DFT results

At the r²SCAN level, the Ag-Au-Zn compound Ag₃AuZn₆ (P2₁/m, #11) shows an average QTAIM atomic volume of Ag of 17.7 Å3, an average QTAIM atomic volume of Au of 19.9 Å3 and an average QTAIM atomic volume of Zn of 13.4 Å3.
At the r²SCAN level, Sc₅Si₆ (scandium silicide) (Cmmm, #65) shows an average QTAIM atomic volume of Sc of 11.7 Å3 and an average QTAIM atomic volume of Si of 22.8 Å3.
According to r²SCAN, Sr₂Ir₂CuSi₃ (strontium iridium copper silicide) (Amm2, #38) has an average QTAIM atomic volume of Sr of 17.3 Å3, an average QTAIM atomic volume of Ir of 22.8 Å3, an average QTAIM atomic volume of Cu of 19.5 Å3 and an average QTAIM atomic volume of Si of 17.2 Å3.
According to r²SCAN, Cs2TlCd2F7 (I4/mmm) has an average QTAIM atomic volume of Cs of 34.6 Å3, an average QTAIM atomic volume of Tl of 28.5 Å3, an average QTAIM atomic volume of Cd of 13.6 Å3 and an average QTAIM atomic volume of F of 15.2 Å3.
According to r²SCAN, GdNi5 (P6/mmm) has an average QTAIM atomic volume of Gd of 15.9 Å3 and an average QTAIM atomic volume of Ni of 12.8 Å3.
At the r²SCAN level, SrRuGa (P4/nmm) shows an average QTAIM atomic volume of Sr of 22.8 Å3, an average QTAIM atomic volume of Ru of 23.7 Å3 and an average QTAIM atomic volume of Ga of 24.8 Å3.
According to r²SCAN, the Ti-Ta-W compound TiTaW₃ (Cm, #8) has an average QTAIM atomic volume of Ti of 10.1 Å3, an average QTAIM atomic volume of Ta of 15.2 Å3 and an average QTAIM atomic volume of W of 18.8 Å3.
At the r²SCAN level, CaRh₃Sb₂ (calcium rhodium antimonide) (C2/m, #12) shows an average QTAIM atomic volume of Ca of 13.7 Å3, an average QTAIM atomic volume of Rh of 19.8 Å3 and an average QTAIM atomic volume of Sb of 21.8 Å3.
At the r²SCAN level, the La-Mg-Ga compound La₃MgGa₂ (P4/mmm, #123) shows an average QTAIM atomic volume of La of 26.9 Å3, an average QTAIM atomic volume of Mg of 28.8 Å3 and an average QTAIM atomic volume of Ga of 30.4 Å3.
According to r²SCAN, TiPt5Be4 (P4/mmm) has an average QTAIM atomic volume of Ti of 9.8 Å3, an average QTAIM atomic volume of Pt of 20.7 Å3 and an average QTAIM atomic volume of Be of 1.9 Å3.
According to r²SCAN, the Nb-Ru-Au compound NbRuAu (Cmcm, #63) has an average QTAIM atomic volume of Nb of 13.3 Å3, an average QTAIM atomic volume of Ru of 17.2 Å3 and an average QTAIM atomic volume of Au of 18.4 Å3.
According to r2SCAN+U, Cu₂NiO₄ (copper nickel oxide) (Fdd2, #43) has an average QTAIM atomic volume of Cu of 8.7 Å3, an average QTAIM atomic volume of Ni of 9.1 Å3 and an average QTAIM atomic volume of O of 11.3 Å3.